DFT results

tetragonal TaTiW6 (P4/mmm) by r2SCAN meta-GGA → ε″ (interband, 0.5 eV) 63, ε″ (interband, 0.75 eV) 35, ε″ (interband, 1 eV) 20, ε″ (interband, 1.25 eV) 25, ε″ (interband, 1.5 eV) 29, ε″ (interband, 2 eV) 21
hexagonal Fe3MnTi2 (P63/mmc) by r2SCAN meta-GGA → ε″ (interband, 0.5 eV) 61, ε″ (interband, 0.75 eV) 62, ε″ (interband, 1 eV) 40, ε″ (interband, 1.25 eV) 38, ε″ (interband, 1.5 eV) 36, ε″ (interband, 2 eV) 32
tetragonal LaSr3Zn4 (P4/mmm) by r2SCAN meta-GGA → ε″ (interband, 0.5 eV) 86, ε″ (interband, 0.75 eV) 58, ε″ (interband, 1 eV) 30, ε″ (interband, 1.25 eV) 18, ε″ (interband, 1.5 eV) 15, ε″ (interband, 2 eV) 13
tetragonal CuRu2Zr3 (P4/mmm) by r2SCAN meta-GGA → ε″ (interband, 3 eV) 13, ε″ (interband, 5 eV) 14